Simulation summary

compound, space group, method, remark, result
LiTmS2, R-3m, DFT (PBE), -, volume per atom 19.8 Å³/atom
La5Rh3In2, #199, r2SCAN meta-GGA, -, enthalpy of formation -0.74 eV per atom
CdInAlTe4, #82, HSEsol, -, volume per atom 32.9 Å³/atom
Sr2InTaO6, #12, r2SCAN meta-GGA, -, net spin moment 0.00 μB per atom
SrPdIn2, #63, DFT (PBE), -, enthalpy of formation -0.60 eV per atom
CsTlBaTe3, #63, DFT (PBE), -, enthalpy of formation -0.96 eV per atom
La2MgCoO6, #148, r2SCAN+U, -, volume per atom 11.5 Å³/atom
AgVO3, I41, r2SCAN+U, -, calculated bandgap energy 1.65 eV
Cs2AsCl5, #63, r2SCAN+rVV10, -, volume per atom 34.0 Å³/atom
SrMg2As2, #164, "PBEsol's harmonic phonons, and in part a learned potential's expansion of a structure that it relaxed and DFT didn't", -, band gap zero-point renormalisation (ZPR) -52 meV; band gap renormalization at 300 K relative to the static lattice -91 meV; slope of Eg(T) at T ≈ 300 K -0.201 meV/K
Li4InF7, #216, r2SCAN meta-GGA, -, volume per atom 12.7 Å³/atom
La3Zn, #221, r2SCAN meta-GGA, -, volume per atom 30.3 Å³/atom
Ra2PdWO6, #225, r2SCAN meta-GGA, -, volume per atom 14.7 Å³/atom
Ac6CoInGa, #71, r2SCAN meta-GGA, -, largest local moment 1.36 Bohr magnetons; magnetisation μ0M 0.00 T; absolute value of the spin polarization at EF 0.0 %; energetic preference for ferromagnetism over the lowest-lying alternative ordering -10 meV per magnetic atom
CuCr3O6, #146, r2SCAN+U, -, largest local moment 2.42 Bohr magnetons; magnetisation μ0M 0.85 T; energetic preference for ferromagnetism over the lowest-lying alternative ordering 28.8 meV per magnetic atom
Nb2Ni7Si5, I4/mmm, r2SCAN meta-GGA, -, enthalpy of formation -0.54 eV per atom
RbMnCrF6, #74, DFT (PBE), -, enthalpy of formation -2.63 eV per atom
BaSn3S4, #6, r2SCAN+rVV10, -, net spin moment 0.00 μB per atom
DyMoO4Cl, #12, HSE06 hybrid DFT, 4f levels left out, calculated bandgap energy 3.85 eV
CsLuO2, #194, DFT (PBE), -, enthalpy of formation -2.57 eV per atom
TiB, #141, r2SCAN meta-GGA, -, net spin moment 0.00 μB per atom
Nb2Os3Si, #194, r2SCAN meta-GGA, -, volume per atom 15.3 Å³/atom
BaB2O3F2, Pnc2, DFT (PBE), -, theoretical density 4.56 g cm⁻³; decomposition energy ΔEd (compound minus competing phases) 48 meV atom⁻¹; cohesion energy 6.16 eV per atom
SrYbSb, #139, r2SCAN meta-GGA, -, theoretical density 6.32 g cm⁻³; decomposition energy ΔEd (compound minus competing phases) -37 meV atom⁻¹; cohesion energy 3.21 eV per atom; density of states at the Fermi level 0.51 per eV per atom